Calculated properties

| Formula | Case | Functional | Remark | Result |
|---|---|---|---|---|
| the reaction CH3CC* → CH2CC* + H* on N-terminated ε-TaN(10-11) | - | harmonic transition-state theory on rev-vdW-DF2 | this method missed its lab check on barriers | log10 of the rate constant of the forward reaction in s⁻¹ at 200 °C 8.2; log10 of the rate constant of the forward reaction in s⁻¹ at 300 °C 9.0; log10 of the rate constant of the forward reaction in s⁻¹ at 400 °C 9.6; lg(k_rev/s⁻¹) at 300 °C, site-normalised, unit coverages 1.6 |
| reaction RuCp2* → Ru(Cp)* + (Cp)* on Ru(10-15) precovered with 1.8 (Cp) per nm² | 1.69 nm² cell | harmonic transition-state theory on optB88-vdW//rev-vdW-DF2 | the same calculation in rev-vdW-DF2 missed its lab check on clean surfaces' barriers; the barrier may be too high, as the path starts above the reactants' lowest state; may be too fast, as any rise to the separated fragments isn't counted | log10 of the rate constant of the forward reaction in s⁻¹ at 200 °C 6.8; log10 of the rate constant of the forward reaction in s⁻¹ at 300 °C 7.9; log10 of the rate constant of the forward reaction in s⁻¹ at 400 °C 8.6; log10 of the reactive sticking coefficient at 300 °C, neglecting site blocking by the layer 0.0 |
| surface reaction CHNH₂_ads → CNH₂_ads + H_ads on Ti₅Si₃(0001), Si/Ti termination | - | harmonic transition-state theory on rev-vdW-DF2 | this method missed its lab check on barriers; the program warned about an electronic state | log10 of the rate constant of the forward reaction in s⁻¹ at 200 °C 6.4; log10 of the rate constant of the forward reaction in s⁻¹ at 300 °C 7.6; log10 of the rate constant of the forward reaction in s⁻¹ at 400 °C 8.5; lg(k_rev/s⁻¹) at 300 °C, site-normalised, unit coverages -1.3 |
| cyclo[CH₂CH₂CH₂CH₂CH₂]* + * → cyclo[CH₂CH₂CH₂CH₂CH]* + H* on RhAl(110) (Al/Rh-terminated) | - | harmonic transition-state theory on rev-vdW-DF2 | this method missed its lab check on barriers | log10 of the rate constant of the forward reaction in s⁻¹ at 200 °C 4.6; log10 of the rate constant of the forward reaction in s⁻¹ at 300 °C 6.1; log10 of the rate constant of the forward reaction in s⁻¹ at 400 °C 7.1; lg(k_rev/s⁻¹) at 300 °C, site-normalised, unit coverages 9.3; log₁₀ of the surface reaction probability per collision from the gas phase at 300 °C -5.1 |
| the reaction CH3CH2CH* → CH3CH2C* + H* on Si-terminated C54-TiSi2(111) | - | harmonic transition-state theory on r2SCAN+rVV10//rev-vdW-DF2 | the same calculation in rev-vdW-DF2 missed its lab check on barriers | log10 of the rate constant of the forward reaction in s⁻¹ at 200 °C 7.5; log10 of the rate constant of the forward reaction in s⁻¹ at 300 °C 8.5; log10 of the rate constant of the forward reaction in s⁻¹ at 400 °C 9.2; lg(k_rev/s⁻¹) at 300 °C, site-normalised, unit coverages 8.4 |
| decomposition of adsorbed CH₃CH to adsorbed CH₃ and adsorbed CH on Al/Sc-terminated Al₃Sc(111) | - | harmonic transition-state theory on rev-vdW-DF2 | this method missed its lab check on barriers | log10 of the rate constant of the forward reaction in s⁻¹ at 200 °C -4.6; log10 of the rate constant of the forward reaction in s⁻¹ at 300 °C -1.3; log10 of the rate constant of the forward reaction in s⁻¹ at 400 °C 1.1; lg(k_rev/s⁻¹) at 300 °C, site-normalised, unit coverages 2.3 |
| *Al(CH₃)₂Cl → *Al(CH₃)₂ + *Cl over Mo(111) | - | harmonic transition-state theory on RPBE//rev-vdW-DF2 | - | log10 of the rate constant of the forward reaction in s⁻¹ at 200 °C 8.6; log10 of the rate constant of the forward reaction in s⁻¹ at 300 °C 9.2; log10 of the rate constant of the forward reaction in s⁻¹ at 400 °C 9.7; lg(k_rev/s⁻¹) at 300 °C, site-normalised, unit coverages 8.3; log₁₀ of the surface reaction probability per collision from the gas phase at 300 °C 0.0 |
| cyclo[CCCHCHCH]* → CHCHCHCC* on Si-terminated NbSi₂(101̄2) | - | harmonic transition-state theory on optB88-vdW//rev-vdW-DF2 | the same calculation in rev-vdW-DF2 missed its lab check on barriers; the surface itself rearranges | log10 of the rate constant of the forward reaction in s⁻¹ at 200 °C -3.9; log10 of the rate constant of the forward reaction in s⁻¹ at 300 °C -0.8; log10 of the rate constant of the forward reaction in s⁻¹ at 400 °C 1.4 |
| *CH₃C(O)CHCCHCH → *CH₃C(O)CHCCHC + *H over Ir(111) | - | harmonic transition-state theory on r2SCAN+rVV10//rev-vdW-DF2 | the same calculation in rev-vdW-DF2 missed its lab check on barriers | log10 of the rate constant of the forward reaction in s⁻¹ at 200 °C 8.9; log10 of the rate constant of the forward reaction in s⁻¹ at 300 °C 9.6; log10 of the rate constant of the forward reaction in s⁻¹ at 400 °C 10.2; lg(k_rev/s⁻¹) at 300 °C, site-normalised, unit coverages 8.7 |
| reaction AlH2(iPr-amd)* → AlH(iPr-amd)* + H* on Cu(111) | iPr-amd: N,N'-diisopropylacetamidinate | harmonic transition-state theory on r2SCAN+rVV10//rev-vdW-DF2 | the same calculation in rev-vdW-DF2 missed its lab check on barriers | log10 of the rate constant of the forward reaction in s⁻¹ at 200 °C 13.0; log10 of the rate constant of the forward reaction in s⁻¹ at 300 °C 13.1; log10 of the rate constant of the forward reaction in s⁻¹ at 400 °C 13.1; lg(k_rev/s⁻¹) at 300 °C, site-normalised, unit coverages 9.9; log₁₀ of the surface reaction probability per collision from the gas phase at 300 °C 0.0 |
| fragmentation of surface-bound SiH into adsorbed H and Si atoms on the Si-terminated (011) facet of IrSi (Miller indices for b < a < c) | - | harmonic transition-state theory on rev-vdW-DF2 | this method missed its lab check on barriers; no saddle, as the path falls straight to the products | log10 of the rate constant of the forward reaction in s⁻¹ at 200 °C 10.4; log10 of the rate constant of the forward reaction in s⁻¹ at 300 °C 10.8; log10 of the rate constant of the forward reaction in s⁻¹ at 400 °C 11.1; lg(k_rev/s⁻¹) at 300 °C, site-normalised, unit coverages 9.3 |
| N(CH₃)₂ transfer from adsorbed Zn(N(CH₃)₂) to the W(110) surface leaving a bare Zn adatom | - | harmonic transition-state theory on RPBE//rev-vdW-DF2 | - | log10 of the rate constant of the forward reaction in s⁻¹ at 200 °C 12.7; log10 of the rate constant of the forward reaction in s⁻¹ at 300 °C 12.8; log10 of the rate constant of the forward reaction in s⁻¹ at 400 °C 12.9; lg(k_rev/s⁻¹) at 300 °C, site-normalised, unit coverages 9.1 |
| reaction Rh(hfac)* + O* → Rh* + CF3C(O)2CHC(CF3)O* on Rh(111) | hfac: hexafluoroacetylacetonate | harmonic transition-state theory on optB88-vdW//rev-vdW-DF2 | the same calculation in rev-vdW-DF2 missed its lab check on barriers; the saddle is only one stage's, and another may be higher; DFT didn't follow the whole path | log10 of the forward rate constant in site⁻¹ s⁻¹ at 200 °C and unit coverages -3.0; log10 of the forward rate constant in site⁻¹ s⁻¹ at 300 °C and unit coverages -0.2; log10 of the forward rate constant in site⁻¹ s⁻¹ at 400 °C and unit coverages 1.7; lg(k_rev/s⁻¹) at 300 °C, site-normalised, unit coverages 8.8 |
| reaction HMe-amd* → Me-amd* + H* on Al/Ni-terminated NiAl(110) | HMe-amd: N,N'-dimethylacetamidine, Me-amd: N,N'-dimethylacetamidinate | harmonic transition-state theory on RPBE//rev-vdW-DF2 | the reactant is unbound in this method, so this means little | log10 of the rate constant of the forward reaction in s⁻¹ at 200 °C 13.0; log10 of the rate constant of the forward reaction in s⁻¹ at 300 °C 13.1; log10 of the rate constant of the forward reaction in s⁻¹ at 400 °C 13.1 |
| the reaction AlH(CH3)2Cl* → AlH(CH3)Cl* + CH3* on Al-terminated Al3Ta(110) | - | harmonic transition-state theory on r2SCAN+rVV10//rev-vdW-DF2 | the same calculation in rev-vdW-DF2 missed its lab check on barriers | log10 of the rate constant of the forward reaction in s⁻¹ at 200 °C 6.2; log10 of the rate constant of the forward reaction in s⁻¹ at 300 °C 7.1; log10 of the rate constant of the forward reaction in s⁻¹ at 400 °C 7.7; lg(k_rev/s⁻¹) at 300 °C, site-normalised, unit coverages 3.4 |
| reaction Ni(tmeda)Cl2* → Ni(CH3N(CH2)CH2CH2N(CH3)CH3)Cl2* + H* on Ni/Si-terminated NiSi(111) precovered with 2.6 Si per nm² | 1.54 nm² cell, tmeda: tetramethylethylenediamine | harmonic transition-state theory on rev-vdW-DF2 | this method missed its lab check on clean surfaces' barriers; an adsorbed state may be short-lived; may be too fast, as any rise to the separated fragments isn't counted | log10 of the rate constant of the forward reaction in s⁻¹ at 200 °C -5.4; log10 of the rate constant of the forward reaction in s⁻¹ at 300 °C -2.0; log10 of the rate constant of the forward reaction in s⁻¹ at 400 °C 0.4 |